Calculated properties

Hf3Zr3Ti2N8 (space group Cm), neutral N vacancy (next to 2 Hf, 2 Ti and 2 Zr), 48-atom cell / DFT-HSE06 / average DOS within approximately ±0.4 eV of the Fermi level 0.301 states/eV per atom
2H delafossite CuGaO2, Ti substitutional on Ga (TiGa), on 1 of 8 sublattice sites / SevenNet-0 (machine-learned potential) / substitution energy E_sub -2.91 eV
monoclinic Ti-Co-Bi compound Ti4CoBi2 (space group C2/c, no. 15), neutral Ti monovacancy (VTi), 28 atoms per supercell / HISS / average DOS within approximately ±0.4 eV of the Fermi level 0.505 states/eV per atom
monoclinic PdNiGe2 (palladium nickel germanide) (space group P21/m, no. 11) / MACE-MPA-0 (machine-learned potential) (remark: without LO-TO splitting) / highest optical phonon frequency at Γ 232 cm⁻¹
tetragonal Nb-Mo-Ru compound Nb6MoRu (space group I4/mmm, no. 139), Au substitutional on Ru (AuRu), on 1 of 4 sublattice sites / optB88-vdW / average DOS within approximately ±0.4 eV of the Fermi level 0.776 states/eV per atom
monoclinic In2Al2P3Sb (space group Cm, no. 8) / DFT-PBEsol / average DOS within approximately ±0.4 eV of the Fermi level 0.115 states/eV per atom
In4Se3S, two-dimensional structure / r2SCAN+rVV10 (remark: doubtful) / VBM depth below vacuum 6.28 eV
MnAlSi (space group P4/nmm) / optPBE-vdW / average DOS within approximately ±0.4 eV of the Fermi level 0.528 states/eV per atom / DOS spin polarization near EF -43.41 % / largest single-site spin moment (m_max) 1.577 μB
Ag3AsS4 (space group Pmn21), Nb substituting for Ag (site 2 of 2), 1 in 12 / DFT (LDA) (remark: doubtful: it includes the strain energy of another functional's geometry) / substitution energy E_sub -1.63 eV
PdGeTe (space group P213), neutral Pd-on-Te antisite, 24-atom cell / DFT-r2SCAN / average outward displacement of the defect's nearest neighbors -0.155 Å / maximum host-atom displacement 0.779 Å
monoclinic Sc4AlSeS2 (space group P2/m, no. 10) / DFT-r2SCAN / cell volume per atom 19.5 Å³ per atom
rhombohedral RbK2SbBr6 (space group R3, no. 146), Se substitutional on Br (SeBr) (site 2 of 2), on 1 of 18 sublattice sites / DFT-PBEsol / substitution energy E_sub 2.46 eV